Calculated properties

Within GGA-PBEsol, ordered AlP0.5As0.5 [P-4m2] is found to have a harmonic mean of the directional hole effective masses of 0.290 m_e. Within GGA-PBEsol, CSi11 [P3m1] is found to have a calculated density of 2.417 g cm⁻³, an average nearest-neighbor distance of 2.234 Å, a lattice constant a of 3.707 Å, a c of 18.53 Å and a ⟨dNN⟩ (C site, 4-fold coordination) of 2.135 Å. Mo2Se7TeW2 [Pm] (-1% biaxial strain parallel to (001)) was studied in PBE+D3(BJ), where its cell volume per atom equals 20.1 Å3/atom. Within GFN1-xTB (tight binding), ZrTi7N4 [Amm2] (-2% uniaxial strain along [001]) is found to have a cell volume per atom of 12.4 Å3/atom.